* CoPd5 [Cmmm]: r2SCAN volume 14.5 Å³ per atom
* 3R-CuAlO2: r2SCAN density 5.14 g/cm³, energy above competing phases -27 meV/atom, cohesive energy 5.58 eV/atom; vs experiment: density = 5.06 g/cm³ (delafossite)
* KMo6Se2S10 [P-1], (001) surface, slab: large: RPBE adsorption energy of H by RPBE -0.09 eV, adsorption energy of OH by RPBE 1.12 eV, adsorption energy of H less that of OH by RPBE -1.22 eV
* Ba23Sr6CuO30 [P1]: PBE0 (remark: the magnetic order is undecided) largest atomic moment 0.67 μB, magnetisation 0.01 T
* Ag3AlO4 [P-43n], (310) surface: r2SCAN (remark: perhaps lowered by a distortion) surface energy 0.80 J/m²
* Ni4Ga2AlSi4P [P-42m], (110) surface, ISPIN = 1: r2SCAN surface energy 1.36 J/m²
* PbZn2(PO4)2 [P21/c]: r2SCAN volume 14.0 Å³ per atom
* wurtzite-derived Zn3MoN4: evGW0 from r2SCAN least direct gap by evGW0 3.78 eV
* ReGe2 [C2/m]: r2SCAN volume 16.1 Å³ per atom
* K3Er2IrS6 [C2/m], (10-1) surface: r2SCAN (remark: 4f levels left out) ionization energy 3.90 eV
* BaNiO2 [Cmcm]: r2SCAN+rVV10 magnetic moment 0.00 μB per atom
* Rb2MgAlGe2 [P-4m2]: r2SCAN density 3.51 g/cm³, energy above competing phases 42 meV/atom, cohesive energy 2.64 eV/atom, states at Fermi level 0.46 per eV per atom